Task: estimate the PBEsol on rescaled r2SCAN geometries result for cleavage through a sheet of Si on Cu sites in the (100) plane of Cu (Fm-3m) (3.92 Si per nm² or 1 per 4 primitive cells of the plane, neutral cell, cut between atomic planes 1.79 Å apart) (remark: the same calculation in r2SCAN missed its lab check).
Answer: relaxed ΔW<sub>sep</sub> per Si atom (bulk-to-surface E<sub>seg</sub>, negative if embrittling) -0.24 eV and relative change in relaxed W<sub>sep</sub> vs. the pure crystal -4.2 %